Crystal	Symmetry	Functional	Result
Co2FeSi(111) on an AuSn4(001) substrate	-	r2SCAN+rVV10	shortest film–substrate distance 2.56 Å
P21/m TaSe3(10-1) on F-43m CdSe(110), fit 2	-	r2SCAN+rVV10	shortest film–substrate distance 3.30 Å; interfacial dipole shift -0.105 eV
Mo(110) in contact with ZrO2(210) (polar orthorhombic hafnia structure)	-	r2SCAN+rVV10 with HSE06 band edges	n-SBH 1.80 eV
tetragonal ordered CdGe0.5Si0.5As2	I-4, no. 82	r2SCAN+rVV10	shear modulus μ 32 GPa; Young's modulus E 84 GPa